Calculated properties

r2SCAN on r2SCAN+rVV10 geometries run on clean Mo(110) surface, surface Mo atom (bonded to 10 Mo, and to Si of the adsorbate; level with the adsorbate-free surface's top heavy atom; one of 2 alike) beside reacted Si(nPr)Cl3 (split into C3H7Si (on Mo) and 3 × Cl (on Mo)), areal coverage of 0.89 per square nanometer (remark: other products may be lower) finished: Bader charge on Mo in the ground state = 0.00 e, Mo Bader charge (core-hole state, incl. hole charge) = -0.48 e